α-silicon nitride, S on the N site (site 3 of 4), substituted fraction x = 1/16; SCAN; total magnetization of the cell 1 Bohr magnetons; largest single-site spin moment (m_max) 0.190 Bohr magnetons
Y₃Sc₂GaN₆ (space group P3m1, trigonal), neutral missing Y atom (site 3 of 3), periodic cell with 36 atoms; PBE (remark: doubtful: the moment doesn't fit the electron count, so bands are partly filled on this k-mesh); total magnetization of the cell 1.721 Bohr magnetons; largest single-site spin moment (m_max) 0.195 Bohr magnetons
Al₂PAs (space group R3m, rhombohedral), neutral native P interstitial, biaxial ε_∥ = +1.2% in (0001) ({111} in cubic indices), 28 atoms/cell; PBE; total magnetization of the cell 1 Bohr magnetons; largest single-site spin moment (m_max) 0.129 Bohr magnetons
Ge₃Si₃N₈ (space group Cc, monoclinic), B on the Ge site (site 1 of 3), substituted fraction x = 1/6; PBE (remark: doubtful); total magnetization of the cell 0.500 Bohr magnetons; largest single-site spin moment (m_max) 0.051 Bohr magnetons
W₃MoSe₈ (space group Pmm2, orthorhombic), Br on the Se site (site 1 of 4), substituted fraction x = 1/16; PBE (remark: doubtful); total magnetization of the cell 0.006 Bohr magnetons; largest single-site spin moment (m_max) 0.002 Bohr magnetons
Na₂H₆SeSO₁₀ (space group P1, triclinic), neutral missing Na atom (site 1 of 2), periodic cell with 40 atoms; LDA; total magnetization of the cell 1 Bohr magnetons; largest single-site spin moment (m_max) 0.215 Bohr magnetons
YAl₃O₆ (space group R3, rhombohedral), neutral missing Al atom (site 2 of 3), periodic cell with 40 atoms; revPBE; total magnetization of the cell 3 Bohr magnetons; largest single-site spin moment (m_max) 0.387 Bohr magnetons
Os₃Sn₁₅O₁₄ (space group Cm, monoclinic), neutral missing Sn atom (site 5 of 11), periodic cell with 32 atoms; r2SCAN; total magnetization of the cell 2 Bohr magnetons; largest single-site spin moment (m_max) 0.322 Bohr magnetons
Cd₃Hg₃S₂Se₄ (space group P3m1, trigonal), neutral missing Hg atom (site 2 of 3), periodic cell with 36 atoms; HSE03 (remark: doubtful); total magnetization of the cell 0.000 Bohr magnetons
ilmenite-type manganese metagermanate (space group R3̄, rhombohedral), B on the Ge site, substituted fraction x = 1/8; PBEsol (remark: doubtful: the moment doesn't fit the electron count, so bands are partly filled on this k-mesh); total magnetization of the cell 0.528 Bohr magnetons; largest single-site spin moment (m_max) 4.331 Bohr magnetons
InAlAsP (space group Pmm2, orthorhombic), neutral missing As atom, periodic cell with 32 atoms; r2SCAN (remark: doubtful); total magnetization of the cell 1 Bohr magnetons
Hf₂SSe₃ (space group P3m1, trigonal), As on the S site, substituted fraction x = 1/4; r2SCAN+D3(BJ) (remark: doubtful); total magnetization of the cell 0.224 Bohr magnetons; largest single-site spin moment (m_max) 0.037 Bohr magnetons
rubidium auride (space group Pm3̄m, cubic), Pt on the Au site, 25% Pt substitution; PBEsol (remark: doubtful); total magnetization of the cell 0.407 Bohr magnetons; largest single-site spin moment (m_max) 0.305 Bohr magnetons
cubic perovskite cesium calcium fluoride (space group Pm3̄m, cubic), neutral missing Ca atom, periodic cell with 35 atoms; PBEsol; total magnetization of the cell 2 Bohr magnetons; largest single-site spin moment (m_max) 0.206 Bohr magnetons
YLuO₃ (space group P3m1, trigonal), Hf on the Y site, substituted fraction x = 1/6; PBE (remark: doubtful); total magnetization of the cell 0.446 Bohr magnetons; largest single-site spin moment (m_max) 0.076 Bohr magnetons
GeSi₂N₄ (space group Pm, monoclinic), C on the N site (site 2 of 8), 12.5% C substitution; BLYP (remark: doubtful); total magnetization of the cell 0.111 Bohr magnetons; largest single-site spin moment (m_max) 0.052 Bohr magnetons
2H-tungsten diselenide, neutral missing W atom, periodic cell with 24 atoms; rVV10 (remark: doubtful); total magnetization of the cell 0.181 Bohr magnetons; largest single-site spin moment (m_max) 0.028 Bohr magnetons
MgCd₃Zn₄O₈ (space group Cm, monoclinic), Cu on the Zn site (site 1 of 3), 12.5% Cu substitution; PW91; total magnetization of the cell 1 Bohr magnetons; largest single-site spin moment (m_max) 0.561 Bohr magnetons
LiAlO2 (space group P41212), neutral Al vacancy, 32-atom cell; PBEsol; total magnetization of the cell 3 Bohr magnetons; largest single-site spin moment (m_max) 0.516 Bohr magnetons
beta-Ga2O3 (space group C2/m), neutral Ga vacancy (6-fold site), 30-atom cell; r2SCAN+rVV10; total magnetization of the cell 3 Bohr magnetons; largest single-site spin moment (m_max) 0.684 Bohr magnetons
GaAlO₃ (space group R32, rhombohedral), N on the O site (site 1 of 2), substituted fraction x = 1/24; PBE+D3; total magnetization of the cell 1 Bohr magnetons; largest single-site spin moment (m_max) 0.824 Bohr magnetons
scandium tantalate (space group Cmmm, orthorhombic), F on the O site (next to 1 Sc and 2 Ta), -3% (100) epitaxial strain ({110} in tetragonal indexing), dopant fraction 1/16; PBEsol (remark: doubtful: the moment doesn't fit the electron count, so bands are partly filled on this k-mesh); total magnetization of the cell 0.500 Bohr magnetons; largest single-site spin moment (m_max) 0.125 Bohr magnetons
In₂PAs (space group Cm, monoclinic), neutral missing In atom (site 5 of 6), periodic cell with 24 atoms; PBE (remark: doubtful); total magnetization of the cell 0.345 Bohr magnetons; largest single-site spin moment (m_max) 0.078 Bohr magnetons
HfSe2, neutral Hf vacancy in a sheet, 36-atom cell; PBEsol (remark: doubtful: the moment doesn't fit the electron count, so bands are partly filled on this k-mesh); total magnetization of the cell 1.5 Bohr magnetons; largest single-site spin moment (m_max) 0.106 Bohr magnetons
GaAl₇P₈ (space group R3m, rhombohedral), neutral missing P atom (site 3 of 8), periodic cell with 48 atoms; RPBE+D3 (remark: doubtful: the moment doesn't fit the electron count, so bands are partly filled on this k-mesh); total magnetization of the cell 0.557 Bohr magnetons; largest single-site spin moment (m_max) 0.053 Bohr magnetons
HZO (space group I4̄m2, tetragonal), Sc on the Hf site, substituted fraction x = 1/5; PBE (remark: doubtful); total magnetization of the cell 0.000 Bohr magnetons; largest single-site spin moment (m_max) 0.000 Bohr magnetons
GaAl₂P₃ (space group P3m1, trigonal), neutral antisite P on the Ga sublattice, periodic cell with 24 atoms; LDA; total magnetization of the cell 0.000 Bohr magnetons; largest single-site spin moment (m_max) 0.000 Bohr magnetons
Y2ScIn3N6 (space group C2), C substituting for N (site 3 of 3), 16.7% C; PBEsol (remark: doubtful: the moment doesn't fit the electron count, so bands are partly filled on this k-mesh); total magnetization of the cell 0.888 Bohr magnetons; largest single-site spin moment (m_max) 0.236 Bohr magnetons
silica (space group P1, triclinic), Bi on the Si site (site 3 of 4), 12.5% Bi substitution; PBEsol; total magnetization of the cell 1 Bohr magnetons; largest single-site spin moment (m_max) 0.256 Bohr magnetons
HgZnSSe (space group R3m, rhombohedral), neutral missing Hg atom, periodic cell with 28 atoms; revPBE+D3(BJ) (remark: doubtful); total magnetization of the cell 0.488 Bohr magnetons; largest single-site spin moment (m_max) 0.105 Bohr magnetons
ScInAl₂N₄ (space group P3m1, trigonal), neutral missing Sc atom, periodic cell with 32 atoms; PBEsol; total magnetization of the cell 3 Bohr magnetons; largest single-site spin moment (m_max) 0.525 Bohr magnetons
3C-silicon carbide (space group F4̄3m, cubic), N on the C site, 3.7% N substitution; PBEsol+D3(BJ) (remark: doubtful); total magnetization of the cell 0.001 Bohr magnetons; largest single-site spin moment (m_max) 0.000 Bohr magnetons